Calculated properties

r2SCAN with HSE06 band edges predicts that Ce-site B (B(Ce)) in fluorite CeO₂ (remark: r2SCAN misplaces the host's 4f levels; the host's gap may be too narrow; the carriers probably lie mostly on the host's atoms; this method missed its lab check) has a (+3/-1) level relative to the valence band maximum of 1.45 eV and a (+3/-1) level's depth below the conduction band minimum of 2.18 eV.
DD-RSH-CAM predicts that Mg-site Pt (Pt(Mg)) in periclase (MgO) (remark: spin-orbit coupling matters here, and is left out; less sure for a partly filled d or f shell; the host's gap may be too wide) has a (-1/-2) level relative to the valence band maximum of 6.97 eV and a (-1/-2) level's depth below the conduction band minimum of 1.55 eV.
dielectric-dependent range-separated hybrid r2SCAN predicts that substitutional Mn on the W site next to S vacancy in freestanding 2H-WS₂ monolayer (remark: such values missed their lab check) has a (+1/0) level relative to the valence band maximum of 0.49 eV, a (+1/0) level's depth below the conduction band minimum of 2.44 eV, an absolute (+1/0) transition level (vacuum level = 0) of -5.95 eV, a (0/-1) level relative to the valence band maximum of 1.84 eV, a (0/-1) level's depth below the conduction band minimum of 1.09 eV and an absolute (0/-1) transition level (vacuum level = 0) of -4.59 eV.
r2SCAN predicts that Au on Ge's site in diamond-cubic Ge (space group Fd-3m) (net spin 1 μB at charge 0 and 0 μB at charge -1) (remark: the spin is unsure; depends on the cell's size; this method missed its lab check) has a (0/-1) level relative to the valence band maximum of 0.20 eV and a (0/-1) level's depth below the conduction band minimum of 0.25 eV. In the lab, Ge (Fd-3m) shows a defect level above the valence band of 0.59 eV (for Au, acceptor) and a defect level below the conduction band of 0.19 eV (for Au, acceptor).
HSE06 gives C on S's site in free-standing monolayer 1T-ZrS2 (remark: the same atoms are lower as another defect; one charge is never the lowest in HSE06 (negative U); such values missed their lab check) a (+1/0) level relative to the valence band maximum of 0.90 eV, a (+1/0) level's depth below the conduction band minimum of 1.16 eV, an absolute (+1/0) transition level (vacuum level = 0) of -6.21 eV, a (0/-1) level relative to the valence band maximum of 1.57 eV, a (0/-1) level's depth below the conduction band minimum of 0.48 eV and an absolute (0/-1) transition level (vacuum level = 0) of -5.54 eV.
DD-r2SCAN predicts that a technetium-for-gallium substitution in monoclinic gallium sesquioxide (Ga site, CN = 4 (O), d<sub>avg</sub> = 1.84 Å, M = 1 μB (q = +3), 2 μB (q = +2), metastable at q = +2) has a (+3/+2) level relative to the valence band maximum of 1.46 eV and a (+3/+2) level's depth below the conduction band minimum of 4.08 eV.
DD-RSH-CAM predicts that Ge-site Pt (Pt(Ge)) in zinc-blende GeSi (remark: spin-orbit coupling matters here, and is left out; less sure for a partly filled d or f shell) has a (+1/0) level relative to the valence band maximum of 0.12 eV, a (+1/0) level's depth below the conduction band minimum of 0.89 eV, a (0/-1) level relative to the valence band maximum of 0.66 eV and a (0/-1) level's depth below the conduction band minimum of 0.35 eV.
G₀W₀@r2SCAN + r2SCAN relaxation energies gives Si-site Sr (Sr(Si)) in tetragonal GeSi₃ (space group P4̄m2, #115) (ordered alloy, Wyckoff 2g, site coordination 2 Si + 2 Ge, d_avg = 2.38 Å) (remark: a charge may not be stable; not converged with the cell's size; not checked against measurements) a (0/-1) level relative to the valence band maximum of 0.77 eV and a (-1/-2) level relative to the valence band maximum of 1.01 eV.
r2SCAN+rVV10 + spin-orbit coupling predicts that an adatom of Sb on free-standing monolayer 1T-HfS2 (remark: depends on the cell's size; such values missed their lab check) has a (0/-1) level relative to the valence band maximum of 1.73 eV, a (0/-1) level's depth below the conduction band minimum of -0.17 eV and an absolute (0/-1) transition level (vacuum level = 0) of -4.91 eV.
HSE06 predicts that Si-site P (P(Si)) in zircon (ZrSiO₄) (remark: the host's gap may be too narrow; this method missed its lab check) has a (+1/-1) level relative to the valence band maximum of 5.63 eV and a (+1/-1) level's depth below the conduction band minimum of 0.81 eV.
HSE06 predicts that interstitial Ir in monoclinic HfO2 (space group P21/c) (net spin 0 μB at charge +1 and 1 μB at charge 0) (remark: one charge is never the lowest (negative U)) has a (+1/0) level relative to the valence band maximum of 5.04 eV and a (+1/0) level's depth below the conduction band minimum of 0.68 eV.
G₀W₀@r2SCAN + r2SCAN relaxation energies gives Ti-site Cu (Cu(Ti)) in anatase TiO₂ (remark: not converged with the cell's size; less sure for a partly filled d or f shell; the host's gap is unsure; a doubtful quasiparticle; not checked against measurements) a (-2/-3) level relative to the valence band maximum of 3.67 eV.
dielectric-dependent range-separated hybrid r2SCAN predicts that a vacancy of Sn in free-standing monolayer SnSe (puckered) (remark: depends on the cell's size; one charge is never the lowest in HSE06 (negative U); such values missed their lab check) has a (+1/0) level relative to the valence band maximum of -0.02 eV, a (+1/0) level's depth below the conduction band minimum of 2.21 eV, an absolute (+1/0) transition level (vacuum level = 0) of -5.10 eV, a (0/-1) level relative to the valence band maximum of 0.94 eV, a (0/-1) level's depth below the conduction band minimum of 1.25 eV and an absolute (0/-1) transition level (vacuum level = 0) of -4.14 eV.
r2SCAN predicts that the N–vacancy complex (N(O)–V(O)) in monoclinic HfZrO₄ (space group Pc, #7) (ordered phase of the alloy, minimum-energy defect configuration at each q) (remark: its two charges lie on unlike sites or axes; not checked against measurements) has a (0/-1) level relative to the valence band maximum of 3.31 eV, a pressure coefficient of the energy separation from the VBM up to the (0/-1) level of 0 meV/GPa and a pressure coefficient of the energy separation from the (0/-1) level up to the CBM of 13 meV/GPa.
dielectric-dependent range-separated hybrid r2SCAN gives vanadium on Mo's site beside a vacancy of Se in free-standing monolayer 2H-MoSe₂ (remark: such values missed their lab check) a (+1/0) level relative to the valence band maximum of 0.17 eV, a (+1/0) level's depth below the conduction band minimum of 2.27 eV, an absolute (+1/0) transition level (vacuum level = 0) of -5.82 eV, a (0/-1) level relative to the valence band maximum of 1.04 eV, a (0/-1) level's depth below the conduction band minimum of 1.39 eV and an absolute (0/-1) transition level (vacuum level = 0) of -4.94 eV.
DD-r2SCAN gives N on Si's site in β-Si3N4 (space group P63/m) (in its lowest form at each charge) (remark: not checked against measurements) a (+1/0) level relative to the valence band maximum of 1.65 eV, a pressure coefficient of the energy separation from the VBM up to the (+1/0) level of 34 meV/GPa and a pressure coefficient of the energy separation from the (+1/0) level up to the CBM of -19 meV/GPa.